Calculated properties

crystal & symmetry & case & theory & remark & result \\
\hline
CuCF6 & P2_1, No. 4 & - & r2SCAN+rVV10 & - & total magnetic moment per atom 0.00 μB per atom \\
LaCuSiTe4 & Ama2 & - & r2SCAN+rVV10 & - & formation energy per atom -0.71 eV/atom \\
Mn4Ni2As & P4/mmm & - & r2SCAN & - & E(lowest non-altermagnetic order) − E(lowest altermagnetic order) -47.3 meV per magnetic atom \\
Fe2IrBe & P42/mmc & - & r2SCAN & - & volume per atom 11.7 Å3/atom \\
BeB2C2 & P63/mmc & - & r2SCAN & - & calculated bandgap energy 0.12 eV \\
LuCoC & P4/mmm, No. 123 & - & r2SCAN & - & D_calc 9.54 g/cm^3; signed distance to the hull of all other phases (positive above) 65 meV/atom; cohesive energy (E_coh) 5.88 eV/atom; D(E_F) 0.30 per eV per atom \\
Bi2VO4 & P1, No. 1 & - & r2SCAN+U+rVV10 & the magnetic order is undecided & total magnetic moment per atom 0.01 μB per atom \\
K2Sb2Te3 & R-3m & (01-12) surface & r2SCAN+rVV10 & perhaps lowered by a distortion & surface energy σ 0.08 J/m^2 \\
NiAlGe2 & P4/nmm, No. 129 & spin-unpolarized & r2SCAN & - & formation energy per atom -0.20 eV/atom \\
TiVAs2 & P-3m1 & (10-10) surface & r2SCAN & - & workfunction 4.88 eV \\
MnTi2Ta17Nb4S16 & Pm, No. 6 & - & LDA & - & modulus of elasticity in shear 71 GPa; Young's modulus 182 GPa \\
CsK2As & Fm-3m, No. 225 & - & r2SCAN+rVV10 & - & volume per atom 34.2 Å3/atom \\
NiPtGeO5 & P-3 & - & r2SCAN+U & - & formation energy per atom -1.25 eV/atom \\
Ca3Bi2O & Cmcm & - & r2SCAN+rVV10 & - & D_calc 5.83 g/cm^3; signed distance to the hull of all other phases (positive above) 38 meV/atom; cohesive energy (E_coh) 4.12 eV/atom; D(E_F) 0.13 per eV per atom \\
AgMgF4 & Cc & - & r2SCAN & - & formation energy per atom -2.55 eV/atom \\
(BF3)(PF3) & P21 & - & r2SCAN+rVV10 & - & volume per atom 14.1 Å3/atom \\